formula  space group  system  method  remark  result  measured
Y4ScP5  I4/m  neutral interstitial Y (Y_i), 30-atom cell  GGA-PBEsol  -  density of states within about 0.4 eV of the Fermi energy 0.237 states/eV per atom  -
Ba2PtGa  R3m  neutral Ga vacancy (V_Ga), 28-atom cell  rev-vdW-DF2  -  density of states within about 0.4 eV of the Fermi energy 0.847 states/eV per atom  -
MgLaRu  P31m  Au on the Ru site (Au_Ru) (next to 3 La and 6 Mg), 1 in 9  HSE  -  density of states within about 0.4 eV of the Fermi energy 0.416 states/eV per atom  -
Sn2Si5C4Ge3  Cm  -  HISS  -  density of states within about 0.4 eV of the Fermi energy 0.077 states/eV per atom  -
HfTiV2Ge2  I4mm  -  SCAN+rVV10  -  density of states within about 0.4 eV of the Fermi energy 0.564 states/eV per atom  -
BaSr3Pd2Ag6Ga8  Fmm2  -  r²SCAN  -  density of states within about 0.4 eV of the Fermi energy 0.488 states/eV per atom  -
Y2RuCoSi2  P-4m2  neutral Si-on-Co antisite, 24-atom cell  HSE  -  density of states within about 0.4 eV of the Fermi energy 0.457 states/eV per atom  -
SrCa2LaIr  P4/mmm  Sc on the Sr site (Sc_Sr), 25% Sc  r²SCAN  -  density of states within about 0.4 eV of the Fermi energy 0.754 states/eV per atom  -
VMo3Ga2C2  P3m1  -  HSE12s  -  density of states within about 0.4 eV of the Fermi energy 0.465 states/eV per atom  -
Mg6IrPd2  P-3m1  neutral Mg vacancy (V_Mg) (next to 3 Ir, 7 Mg and 4 Pd), 36-atom cell  AM05  -  density of states within about 0.4 eV of the Fermi energy 0.360 states/eV per atom  -
V2Ir3Pt3  P-6m2  Mo substituting for V (site 2 of 2), 1 in 6  r²SCAN  -  density of states within about 0.4 eV of the Fermi energy 0.867 states/eV per atom  -
SnGe14C  P3m1  neutral Ge vacancy (V_Ge) (site 13 of 14), 48-atom cell  r²SCAN  -  density of states within about 0.4 eV of the Fermi energy 0.197 states/eV per atom  -
Ti6CN2  P42/mnm  O on the N site (O_N), 1 in 8  r²SCAN  -  density of states within about 0.4 eV of the Fermi energy 0.493 states/eV per atom  -
SrPtAl2Si  I4mm  neutral interstitial Sr (Sr_i), 25-atom cell  GGA-PBEsol  -  density of states within about 0.4 eV of the Fermi energy 0.339 states/eV per atom  -
FeNiTe  -  Mn on the Fe site (Mn_Fe) in a sheet, 1 in 8  GGA-PBEsol  -  density of states within about 0.4 eV of the Fermi energy 0.714 states/eV per atom; spin polarization near the Fermi level -16.38 %; largest on-site spin moment 2.579 Bohr magnetons  -
hexagonal Mn3Ge  P63/mmc  W substituting for Ge, 1 in 6  r2SCAN+rVV10  -  density of states within about 0.4 eV of the Fermi energy 0.710 states/eV per atom; spin polarization near the Fermi level -28.94 %; net spin magnetisation per cell 60.88 Bohr magnetons; largest on-site spin moment 3.604 Bohr magnetons  -
Y2TeS  R3m  Se substituting for Te, 1 in 13  HSE  doubtful: the average over energy may be far from the value at the Fermi level itself, and can even change the other way  density of states within about 0.4 eV of the Fermi energy 0.239 states/eV per atom  -
CrAu6In  P4/mmm  -  r2SCAN+rVV10  not the ground state  density of states within about 0.4 eV of the Fermi energy 0.369 states/eV per atom; spin polarization near the Fermi level 6.20 %; largest on-site spin moment 3.976 Bohr magnetons  -
Hf4IrAs  P4/mcc  Ga on the As site (Ga_As), 1 in 4  HSE  -  density of states within about 0.4 eV of the Fermi energy 0.721 states/eV per atom  -
Ta3Pt  Pm-3n  -  GGA-PBEsol  -  density of states within about 0.4 eV of the Fermi energy 0.985 states/eV per atom  -
W2TiMoS8  P3m1  -  GFN1-xTB (tight binding)  -  density of states within about 0.4 eV of the Fermi energy 0.259 states/eV per atom  -
Zn3Ga3Al  R-3  -  optPBE-vdW  -  density of states within about 0.4 eV of the Fermi energy 0.302 states/eV per atom  -
ScTeS  Cmcm  -  r2SCAN+SOC  -  density of states within about 0.4 eV of the Fermi energy 0.271 states/eV per atom  -
Ag3Zn4Al4  P-1  neutral interstitial H atom (H_i), 33-atom cell  r²SCAN  -  density of states within about 0.4 eV of the Fermi energy 0.275 states/eV per atom  -
Ca2Nb3O8  C2/m  neutral O vacancy (V_O) (next to 2 Nb), 26-atom cell  GGA-PBEsol  -  density of states within about 0.4 eV of the Fermi energy 0.306 states/eV per atom  -
WTi2C2Si  P63/mmc  -  OFR2  -  density of states within about 0.4 eV of the Fermi energy 0.464 states/eV per atom  -
ScCoGa3  Pm-3m  Li on the Ga site (Li_Ga) (14-fold site), 1 in 18  HSE  -  density of states within about 0.4 eV of the Fermi energy 0.320 states/eV per atom  -
L12 Ni3Fe  -  -  LDA (VWN)  -  density of states within about 0.4 eV of the Fermi energy 0.934 states/eV per atom; spin polarization near the Fermi level -58.19 %; largest on-site spin moment 2.794 Bohr magnetons  ordered moment 2.97 μB (Cu3Au type, for Fe, ordered, neutron diffraction)
BaSrNiBiO6  I-4m2  -  vdW-DF2  -  density of states within about 0.4 eV of the Fermi energy 0.347 states/eV per atom  -
VMo7  R-3m  Nb on the vanadium site (Nb_V), 1 in 4  r²SCAN  -  density of states within about 0.4 eV of the Fermi energy 0.524 states/eV per atom  -
Ni3InSn5  P6/mmm  neutral Sn vacancy (next to 6 Ni), 27-atom cell  SOGGA11  -  density of states within about 0.4 eV of the Fermi energy 0.587 states/eV per atom  -
YIrGe  Pnma  neutral Ir vacancy, 24-atom cell  r2SCAN+SOC  -  density of states within about 0.4 eV of the Fermi energy 0.435 states/eV per atom  -